Calculated properties

With r2SCAN+rVV10 shifted to the HSE06 gap, we obtain for NaLi2SbBr6 [#146] an onset of direct absorption at 1 per μm of 3.86 eV, a calculated onset above band gap of 0.12 eV, an onset of direct absorption at 10 per μm of 3.89 eV, a direct absorption at 589 nm of 0.00 per μm and an efficiency of an ideal solar cell 0.5 μm thick by direct absorption of 0.1 %. With r2SCAN+rVV10, we obtain for GeAs2Te4 [Pnma] a shear modulus of 10.4 GPa, a Young's modulus of 27.6 GPa, a Poisson ratio of 0.33, a density of 5.95 g/cm³, a hydrostatic bulk modulus of 24.6 GPa and a universal anisotropy index of 27. In experiments on GeAs2Te4 (trigonal, R-3m), the density is 6.26 g/cm³ (X-ray density).